First-principles data

| formula | system | method | remark | result |
|---|---|---|---|---|
| the aqueous reaction H2O + Ge(OH)3(NHGeF3) → Ge(OH)3(NH2) + GeF3(OH) | undissociated molecules at 1 mol/L in pure water, no explicit solvent | PBE0-D3(BJ)/SMD//B3LYP-D4 | checked against only a few measurements | reaction free energy at 25 °C -5.9 kJ mol⁻¹ |
| formation of CH₃COOH and Si(OH)(OCH₃)(OSiH₃)₂ from CH₃C(O)OOH and Si(OH)(CH₃)(OSiH₃)₂ in aqueous solution | 1 M undissociated species in pure water, implicit solvent only | ωB97M-V/SMD//B3LYP-D4 | checked against only a few measurements | reaction free energy at 25 °C -325.6 kJ mol⁻¹; electronic reaction energy ΔE -337.2 kJ mol⁻¹ |
| formation of Cd(OH)₂(H₂O)₂ and SeH₂ from H₂O and Cd(OH)(SeH)(H₂O)₂ in aqueous solution | 1 M undissociated species in pure water, implicit solvent only | r2SCAN-D4/SMD//B3LYP-D4 | checked against only a few measurements | reaction free energy at 25 °C 85.1 kJ mol⁻¹ |
| aqueous reaction H2O + C6H8O3Si (SMILES O[Si](O)(O)c1ccccc1) → Si(OH)4 + C6H6 (SMILES c1ccccc1) | 1 M undissociated species in pure water, implicit solvent only | ωB97M-V/C-PCM//B3LYP-D4 | checked against only a few measurements | reaction free energy at 25 °C -113.7 kJ mol⁻¹ |
| formation of CH₄ and SiF(OH)₂(CH₃) from Si(OH)₂(CH₃)₂ and HF in aqueous solution | 1 M undissociated species in pure water, implicit solvent only | LC-ωPBE-D3(BJ)/SMD//B3LYP-D4 | checked against only a few measurements; the continuum hydrates HF too weakly | reaction free energy at 25 °C -138.5 kJ mol⁻¹ |
| formation of H₂SO₄ and SiH(OH)₂(OGeH₃) from S(O)₂(OH)(OOH) and SiH(OH)₂(GeH₃) in aqueous solution | 1 M undissociated species in pure water, implicit solvent only | ωB97M-V/SMD//B3LYP-D4 | checked against only a few measurements | reaction free energy at 25 °C -497.0 kJ mol⁻¹; electronic reaction energy ΔE -500.3 kJ mol⁻¹ |
| formation of Si(OH)₃(CH₃) and SiF₄ from HF and Si(OH)₃(CH₂SiF₃) in aqueous solution | 1 M undissociated species in pure water, implicit solvent only | LC-ωPBE-D3(BJ)/SMD//B3LYP-D4 | checked against only a few measurements; the continuum hydrates HF too weakly | reaction free energy at 25 °C -86.9 kJ mol⁻¹ |
| aqueous reaction S(O)2(OH)(OOH) + H15FOSi10 (SMILES O[Si]1(F)[SiH]2[SiH2][SiH]3[SiH2][SiH]([SiH2]2)[SiH2][SiH]1[SiH2]3) → H2SO4 + H15FO2Si10 (SMILES O[Si]1(F)O[SiH]2[SiH2][SiH]3[SiH2][SiH]([SiH2]2)[SiH2][SiH]1[SiH2]3) | 1 M undissociated species in pure water, implicit solvent only | LC-ωPBE-D3(BJ)/SMD//B3LYP-D4 | checked against only a few measurements | reaction free energy at 25 °C -531.5 kJ mol⁻¹ |